Simulation summary

a mean-field microkinetic model on r²SCAN+rVV10//rev-vdW-DF2 (worse than guessing on published processes) predicts that thermal ALD of Rh on Rh(111) from Rh(EtCp)(CO)2, then N2O (doses: 10 Pa for 2 s then 100 Pa for 10 s, with 5 s purges) (remark: this model missed its lab check; the model has no sink for the precursor's carbon, so any that stays limits growth; the slab's lower magnetic state isn't used; self-limited growth) has a net Rh gain per ALD cycle at a substrate temperature of 400 °C of 3.5 atoms/nm².